First-principles data

crystal  space group  system  method  remark  surface energy [J/m^2]
In5Hf6Sb (010) surface  Cmmm  13.2 Å film  AM05  doubtful: it includes the strain energy of another functional's geometry  1.47
V2IrC  P63/mmc  (11-20) surface, 7.1 Å film  DFT (PBEsol)  -  3.43
Zr3TiRh4  P4/mmm  (110) surface, 11.0 Å film  PET-OMAD-S (machine-learned potential)  -  1.61
rock-salt neptunium monosulfide (001) surface  -  8.1 Å film  DFT (PBEsol)  -  1.08
Al2PdPt2Zr3Mg (010) surface  Amm2  18.6 Å film  MACE-MPA-0 (machine-learned potential)  -  1.83
Sn2Pd4YMg (11-20) surface  R-3m  4.6 Å film  DFT (PBEsol)  -  1.03
HfNiSi3  Cmmm  (100) surface, 5.8 Å film  DFT (r2SCAN)  -  1.57
MgZrPdAg  F-43m  (110) surface, 9.3 Å film  TM  doubtful: it includes the strain energy of another functional's geometry  1.59
MoZnF6 (11-20) surface  R-3  7.8 Å film  PET-OMat-S (machine-learned potential)  -  0.58
Pd5S2 (001) surface  C2/c  13.4 Å film  N12  doubtful: it includes the strain energy of another functional's geometry  0.87
CrTl2NaCl6 (11-20) surface  P-3m1  10.3 Å film  r²SCAN+rVV10  doubtful: it includes the strain energy of another functional's geometry  0.19
Cu3Ag7 (010) surface  Amm2  7.9 Å film  DFT (PBEsol)  -  1.21